| formula | space group | case | method | remark | W_sep(with H) − W_sep(pure) per H atom for rigid cleavage [eV] | maximum traction under rigid separation (estimated at the r2SCAN peak-traction opening) [GPa] | relative shift of the maximum traction from the pure-crystal value, estimated at the opening of maximum traction in r2SCAN [%] |
|---|---|---|---|---|---|---|---|
| iridium | Fm-3m | cleavage along a (111) plane decorated with H interstitials, 5.21 H per nm² or 1 per 3 primitive cells of the plane, neutral cell, cut between atomic planes 2.22 Å apart | r2SCAN+rVV10 on r2SCAN geometries | not checked against measurements | -1.43 | 36.9 | -19.0 |